Simulation summary

Task: estimate the PET-OMAD-S (machine-learned potential) result for Y6Zn4AlGa (C2/m).
Answer: cell volume per atom 22 Å3/atom

Q: What does r2SCAN give for Ga5AlP4As2 (P3m1)?
A: The cell volume per atom is 21 Å3/atom.

Q: What does MS0 give for NbRuTi₃ (R3m, No. 160)?
A: The cell volume per atom is 16 Å3/atom.

Task: estimate the PBEsol result for MoPtRuW (Ama2, No. 40).
Answer: cell volume per atom 15 Å3/atom